zinc-blende GaP, substitutional Cr on the Ga site (Cr_Ga), 0 charge state, S = 3/2, near-C3v symmetry by r2SCAN on HSE06 geometries → sum of Cr atomic spin populations 3.15 electrons, sum of Ga atomic spin populations 0.15 electrons, sum of P atomic spin populations -0.30 electrons
orthorhombic Si2N2O (#36), substitutional Cr on the Si site (Cr_Si), charge state -2, total spin 2, approximate point group C1 by DD-PBE0 on HSE06 geometries → sum of Cr atomic spin populations 3.63 electrons, sum of N atomic spin populations 0.18 electrons, sum of O atomic spin populations 0.10 electrons, sum of Si atomic spin populations 0.09 electrons
monoclinic ZrO2, substitutional Cr on the Zr site (Cr_Zr), charge state 0, total spin 1, approximate point group C1 by PBEsol on HSE06 geometries → sum of Cr atomic spin populations 1.94 electrons, sum of O atomic spin populations 0.02 electrons, sum of Zr atomic spin populations 0.04 electrons